Calculations on ZrO₂ (polar orthorhombic Pca2₁) doped with Mg on 3.12% of the cation sublattice and charge-balanced by vacancies on 1.56% of O sites (clamped to the polar phase's (111) plane at +3% biaxial strain, in its own lowest orientation, one quasi-random Zr31MgO63 cell) with r2SCAN+rVV10 (remark: the best-oriented polar phase is strongly distorted) yield a Mg effective coordination number of 5.1, an average length of bonds to Mg of 2.115 Å, a Zr effective coordination number of 6.4, an average length of bonds to Zr of 2.149 Å, an O effective coordination number of 3.3 and an average length of bonds to O of 2.150 Å. Calculations on Mg-doped monoclinic Hf₀.₅Zr₀.₅O₂ (P21/c) with Mg on 3.12% of cation sites and charge-compensating vacancies on 1.56% of O sites (clamped to the polar phase's (111) plane at +2% biaxial strain, in its own lowest orientation, one quasi-random Zr16Hf15MgO63 cell) with r2SCAN+rVV10 yield a Mg effective coordination number of 5.7, an average length of bonds to Mg of 2.115 Å, a Hf effective coordination number of 6.7, an average length of bonds to Hf of 2.124 Å, a Zr effective coordination number of 6.6 and an average length of bonds to Zr of 2.136 Å.